Computed values

## monoclinic (P21/c) ZrO2 with Ti on 12.5% of the cation sites, clamped to the polar phase's (001) plane at 0% biaxial strain, in its own lowest orientation, one quasi-random Zr28Ti4O64 cell
r²SCAN+rVV10 results
mean Born effective charge on Ti atoms: 5.19 e
mean Born effective charge on Zr atoms: 5.35 e
mean Born effective charge on O atoms: -2.66 e

## gaseous SiF3, name: silicon trifluoride
B2GP-PLYP-D3(BJ)//ωB97X-D3(BJ) results
remark: not checked against measurements
vertical IE: 10.69 eV
vertical electron affinity: 1.56 eV
E(neutral) − E(anion) at the anion's equilibrium geometry: 3.11 eV